Calculated properties

Within r2SCAN, Co6Al5Ga3 (space group Pm) (remark: doubtful) is found to have a Co3Ga4–Co3Al4 mixing energy (R-3m endmembers as reference) of -11.36 meV atom⁻¹.